{"compound": "La8Co3Ga5O24", "space_group": "R-3", "method": "r²SCAN+U", "ΔEf [eV per atom]": -2.9}
{"compound": "barium silver sulfide (BaAg4S3)", "space_group": "R-3m, no. 166", "method": "HSE06 hybrid DFT", "calculated Eg (direct) [eV]": 0.74}
{"compound": "calcium hafnium nitride (CaHfN2)", "space_group": "R-3m, no. 166", "method": "HSE06 hybrid DFT", "calculated Eg (direct) [eV]": 2.34}
{"compound": "L12 LaSn3", "space_group": "Pm-3m", "method": "DFT (PBE)", "ΔEf [eV per atom]": -0.6, "measured": "formation enthalpy -60.6 kcal/mol (AuCu3 type)"}
{"compound": "W3ReGeAs5", "space_group": "Cm", "system": "(100) surface", "method": "PET-MAD, on a structure that it relaxed and DFT didn't", "ΔE_ads of H* (MLFF energy, MLFF-optimised geometry) [eV]": -0.24, "ΔE_ads of S* (MLFF energy, MLFF-optimised geometry) [eV]": -1.24, "hydrogen adsorption energy minus sulfur adsorption energy with structures relaxed and evaluated by a machine-learning potential [eV]": 0.99}
{"compound": "H3C–Si–NH–Si–OCH3 surface dimer under +1.5% strain", "method": "DFT (PBE)", "energy cost of strain and steric crowding [eV per dimer]": 0.42, "IP [eV]": 3.42}
{"compound": "beta-CaB4O7", "system": "(010)-oriented surface", "method": "r2SCAN meta-GGA", "specific surface energy [J/m2]": 0.9}
{"compound": "KBaCa2Sb2F", "space_group": "I4mm, no. 107", "method": "r²SCAN (on a learned potential's structures, which DFT didn't relax again where its forces were small, with any size correction from that potential's own relaxations)", "migration barrier for vacancy-mediated Ca diffusion [eV]": 0.48}
{"compound": "palladium hydride (Pd3H4)", "space_group": "Fm-3m, no. 225", "system": "(110)-oriented surface", "method": "r²SCAN+rVV10", "specific surface energy [J/m2]": 1.1}
{"compound": "InP: InP with 2 N added, and 2 In and 1 P removed, structure d3e2cf", "method": "Our DFT code (PBEsol)", "energy relative to the starting structure [eV]": -0.48}
{"compound": "ScAg4", "space_group": "I4/m", "system": "(121) surface", "method": "r²SCAN+rVV10", "specific surface energy [J/m2]": 1.5}
{"compound": "KVO2(OH)2", "space_group": "Fdd2, no. 43", "method": "B3LYP", "ΔEf [eV per atom]": -2.0}
{"compound": "GaIn3As3P deformed to +2% strain", "method": "golden rule on k·p from HSE with spin-orbit coupling, exact exchange interpolated by composition", "radiative coefficient B [10⁻¹⁰ cm³/s]": 0.783}
{"compound": "Pb(AsF6)F3", "space_group": "C2/c, no. 15", "method": "optB86b-vdW", "calculated Eg [eV]": 0.8}
{"compound": "zinc rhodium selenide (ZnRh2Se4)", "space_group": "Fd-3m, no. 227", "method": "DFT (PBEsol)", "ΔEf [eV per atom]": -0.5}
{"compound": "wolframite-type MgMoO4", "space_group": "P2/c, no. 13", "method": "r²SCAN+rVV10", "net spin moment [μB per atom]": 0.0}
{"compound": "K2CaSb4O12", "space_group": "R-3", "method": "r2SCAN meta-GGA", "weighted surface energy of the Wulff shape [J/m2]": 0.51, "Wulff area fraction of the main facet family [%]": 58, "flatness of the Wulff construction": 3.4, "elongation ratio of the Wulff shape": 1, "ΔEf (5 nm particle) [eV per atom]": -1.835}
{"compound": "F/Si2Ge2/H stack (strain −1.7%, 1.5E13 electrons/cm²)", "method": "Our DFT code (LDA, rigid bands)", "Stark shift of the band gap [meV]": -112}
{"compound": "strontium nickel germanide (SrNi2Ge2)", "space_group": "I4/mmm, no. 139", "method": "r²SCAN+rVV10", "mass per unit volume [g cm⁻³]": 6.63, "energy relative to competing phases [meV atom⁻¹]": -17, "cohesive energy of the solid [eV per atom]": 4.51, "DOS at EF [per eV per atom]": 0.60}
{"compound": "HgSb2F12", "space_group": "R-3, no. 148", "method": "r²SCAN+rVV10", "ΔEf [eV per atom]": -2.3}
{"compound": "PrAg2Ge2", "space_group": "I4/mmm", "method": "r2SCAN meta-GGA", "mass per unit volume [g cm⁻³]": 8.13, "energy relative to competing phases [meV atom⁻¹]": -26, "DOS at EF [per eV per atom]": 0.22}
{"compound": "potassium platinum hydride (KPtH)", "space_group": "I4/mmm, no. 139", "method": "r²SCAN+rVV10", "calculated Eg [eV]": 0.0}
{"compound": "ThPd2 intermetallic", "space_group": "Cmcm, no. 63", "method": "r2SCAN meta-GGA", "energy relative to competing phases [meV atom⁻¹]": 30, "DOS at EF [per eV per atom]": 0.59}
{"compound": "Ba3Au2Al2", "space_group": "Immm", "method": "r2SCAN meta-GGA", "mass per unit volume [g cm⁻³]": 6.28, "cohesive energy of the solid [eV per atom]": 3.41, "DOS at EF [per eV per atom]": 0.641}
{"compound": "PtBe intermetallic", "space_group": "Pm-3m, no. 221", "method": "DFT (PBE)", "net spin moment [μB per atom]": 0.0}
{"compound": "LaMg2Ir3 intermetallic", "space_group": "P6/mmm, no. 191", "method": "DFT (PBE)", "ΔEf [eV per atom]": -0.3}
{"compound": "RbCaH3", "space_group": "Pm-3m", "method": "r2SCAN meta-GGA", "net spin moment [μB per atom]": 0.0}
{"compound": "Cd-doped GaSe (10^17.2 cm⁻³) grown at 900 °C with an anion share of 0.7", "method": "HSE06 defect energies in mass action", "log10 hole carrier concentration (cm-3)": 15.79, "log₁₀ of the solute saturation concentration in cm⁻³": 17.79, "μ − μ_sat [eV]": -0.237}
{"compound": "ordered NbSe0.5S1.5", "space_group": "Pm, no. 6", "method": "r²SCAN+rVV10", "calculated Eg [eV]": 0.1}
{"compound": "GaSb:Zn (20% GaAs, [Zn] = 10^18.2 cm⁻³, growth temperature 450 °C, anion share 0.3)", "method": "VASP (PBEsol with hybrid band edges)", "remark": "in holes, at the solubility limit", "base-10 logarithm of the doping limit per cm³": 19.71}
{"compound": "PoOBr2", "space_group": "C2/m, no. 12", "method": "r²SCAN+rVV10", "mass per unit volume [g cm⁻³]": 5.67, "cohesive energy of the solid [eV per atom]": 2.78}
{"compound": "InP, doped with 10^18.3 cm⁻³ Zn, grown at 950 °C with anion share 0.33 and 10^−1 bar of hydrogen, annealed at 475 °C", "method": "VASP (PBEsol with hybrid band edges)", "log10 hole carrier concentration (cm-3)": 18.19, "common logarithm of the compensating charge per cubic centimetre": 16.69, "log₁₀ of the solute saturation concentration in cm⁻³": 19.66, "μ − μ_sat [eV]": -0.373}